At the r2SCAN level, ZrRh5Ga4 (P4/mmm) shows a shear modulus of 81.2 GPa, a tensile modulus of 215 GPa, a Poisson's ratio (μ) of 0.32, a ρ_calc of 10.3 g/cm³, a B of 204 GPa and a universal anisotropy index A^U of 0.01.

According to r2SCAN, TaMn4Ga (F-43m) has a shear modulus of 81.3 GPa, a tensile modulus of 203 GPa, a Poisson's ratio (μ) of 0.25, a ρ_calc of 9.79 g/cm³, a B of 133 GPa and a universal anisotropy index A^U of 0.08.

According to r2SCAN, ScMg2Zn3 (P-3m1) has a shear modulus of 37.9 GPa, a tensile modulus of 95.6 GPa, a Poisson's ratio (μ) of 0.26, a ρ_calc of 4.59 g/cm³, a B of 66.9 GPa and a universal anisotropy index A^U of 2.5.

At the r2SCAN level, Nb2PdS5 (C2/m) shows a shear modulus of 19.9 GPa, a tensile modulus of 54.2 GPa, a Poisson's ratio (μ) of 0.36, a ρ_calc of 4.88 g/cm³, a B of 56.6 GPa and a universal anisotropy index A^U of 30.

According to r2SCAN, Ti2V2N3 (C2/m) has a shear modulus of 121 GPa, a tensile modulus of 310 GPa, a Poisson's ratio (μ) of 0.28, a ρ_calc of 5.60 g/cm³, a B of 228 GPa and a universal anisotropy index A^U of 1.1.

At the r2SCAN level, LaRuIrGe2 (I-4m2) shows a shear modulus of 79.8 GPa, a tensile modulus of 200 GPa, a Poisson's ratio (μ) of 0.25, a ρ_calc of 10.2 g/cm³, a B of 132 GPa and a universal anisotropy index A^U of 0.19.

According to r2SCAN, Mn2ZnAl (P4/mmm) has a shear modulus of 62.7 GPa, a tensile modulus of 151 GPa, a Poisson's ratio (μ) of 0.21, a ρ_calc of 5.95 g/cm³, a B of 85.2 GPa and a universal anisotropy index A^U of 1.9.

At the r2SCAN level, Y4Al4O11 (P1) shows a shear modulus of 114 GPa, a tensile modulus of 283 GPa, a Poisson's ratio (μ) of 0.25, a ρ_calc of 5.23 g/cm³, a B of 184 GPa and a universal anisotropy index A^U of 0.33.

According to r2SCAN, ScRu2IrC (P4/mmm) has a shear modulus of 158 GPa, a tensile modulus of 395 GPa, a Poisson's ratio (μ) of 0.25, a ρ_calc of 11.2 g/cm³, a B of 263 GPa and a universal anisotropy index A^U of 0.16.

According to r2SCAN, Pd6AgSn (P4/mmm) has a shear modulus of 38.6 GPa, a tensile modulus of 107 GPa, a Poisson's ratio (μ) of 0.39, a ρ_calc of 11.4 g/cm³, a B of 161 GPa and a universal anisotropy index A^U of 2.4.

According to r2SCAN, ZrMn6Fe6 (Cm) has a shear modulus of 77.8 GPa, a tensile modulus of 190 GPa, a Poisson's ratio (μ) of 0.22, a ρ_calc of 7.07 g/cm³, a B of 113 GPa and a universal anisotropy index A^U of 0.20.

According to r2SCAN, BaBiGaO4 (P2_1/m) has a shear modulus of 17.8 GPa, a tensile modulus of 46.9 GPa, a Poisson's ratio (μ) of 0.31, a ρ_calc of 6.30 g/cm³, a B of 38.2 GPa and a universal anisotropy index A^U of 1.3.

According to r2SCAN, PdZnAl4 (I4_1/amd) has a shear modulus of 49.1 GPa, a tensile modulus of 127 GPa, a Poisson's ratio (μ) of 0.29, a ρ_calc of 4.52 g/cm³, a B of 101 GPa and a universal anisotropy index A^U of 0.29.

At the r2SCAN level, Ba2BiF8 (Imm2) shows a shear modulus of 24.3 GPa, a tensile modulus of 63.6 GPa, a Poisson's ratio (μ) of 0.31, a ρ_calc of 6.28 g/cm³, a B of 51.9 GPa and a universal anisotropy index A^U of 1.5.

At the r2SCAN level, SrYAl3O7 (Cmm2) shows a shear modulus of 58.7 GPa, a tensile modulus of 151 GPa, a Poisson's ratio (μ) of 0.29, a ρ_calc of 3.96 g/cm³, a B of 118 GPa and a universal anisotropy index A^U of 0.49.

According to r2SCAN+rVV10, alpha-bismuth(I) bromide has a shear modulus of 9.3 GPa, a tensile modulus of 23.9 GPa, a Poisson's ratio (μ) of 0.29, a ρ_calc of 6.92 g/cm³, a B of 17.3 GPa and a universal anisotropy index A^U of 2.0.

At the r2SCAN+U level, Fe4OF6 (P42/nmc) shows a shear modulus of 37.9 GPa, a tensile modulus of 103 GPa, a Poisson's ratio (μ) of 0.36, a ρ_calc of 4.72 g/cm³, a B of 126 GPa and a universal anisotropy index A^U of 0.50.

Measurements on MnCrF5 (orthorhombic) find a density of 3.72 g/cm³. According to r2SCAN+U, MnCrF5 (C2/c) has a shear modulus of 36.5 GPa, a tensile modulus of 96.2 GPa, a Poisson's ratio (μ) of 0.32, a ρ_calc of 3.71 g/cm³, a B of 86.3 GPa and a universal anisotropy index A^U of 3.6.

According to r2SCAN, TmNiGa (Pnma) has a shear modulus of 32.8 GPa, a tensile modulus of 89.2 GPa, a Poisson's ratio (μ) of 0.36, a ρ_calc of 9.66 g/cm³, a B of 106 GPa and a universal anisotropy index A^U of 1.2.

According to r2SCAN, ThCu2P2 (P-3m1) has a shear modulus of 43.0 GPa, a tensile modulus of 115 GPa, a Poisson's ratio (μ) of 0.34, a ρ_calc of 7.74 g/cm³, a B of 117 GPa and a universal anisotropy index A^U of 3.1.

According to r2SCAN+rVV10, C6H18Cl2MnN18O4 (P3) has a shear modulus of 5.4 GPa, a tensile modulus of 15.1 GPa, a Poisson's ratio (μ) of 0.39, a ρ_calc of 1.94 g/cm³, a B of 22.3 GPa and a universal anisotropy index A^U of 1.6.

At the r2SCAN level, Ni3Cu (Imm2) shows a shear modulus of 78.2 GPa, a tensile modulus of 208 GPa, a Poisson's ratio (μ) of 0.33, a ρ_calc of 9.27 g/cm³, a B of 203 GPa and a universal anisotropy index A^U of 0.35.

At the r2SCAN+rVV10 level, ZrTeSe (P6_3mc) shows a shear modulus of 15.5 GPa, a tensile modulus of 39.4 GPa, a Poisson's ratio (μ) of 0.27, a ρ_calc of 5.69 g/cm³, a B of 25.1 GPa and a universal anisotropy index A^U of 5.1.

According to r2SCAN, BaNi3Zn2 (P6/mmm) has a shear modulus of 44.9 GPa, a tensile modulus of 116 GPa, a Poisson's ratio (μ) of 0.30, a ρ_calc of 7.59 g/cm³, a B of 94.1 GPa and a universal anisotropy index A^U of 0.06.